Calculated properties

GGA-PBEsol predicts that monoclinic GaInPAs in Pm (biaxial ε∥ = +1.2%, (100) plane) has a unit cell dimension a of 5.677 Å, a b of 4.116 Å, a lattice constant c of 8.272 Å, a crystallographic density Dx of 4.990 g/cm³, a mean nearest-neighbour distance of 2.435 Å and a smallest first-neighbour distance of indium of 2.538 Å. GGA-PBE gives Y3InN4 in R-3m (-1.2% biaxial strain in the (0001) plane) a volume per atom of 14.0 Å^3/atom. r2SCAN+rVV10 predicts that Ge4Se3Te in Pm has an enthalpy of formation of -0.15 eV per atom. revPBE+D3(BJ) gives orthorhombic SiS2 in Ibam (at 8 GPa) a directional harmonic mean hole mass ⟨1/mh*⟩⁻¹ of 0.855 m_0.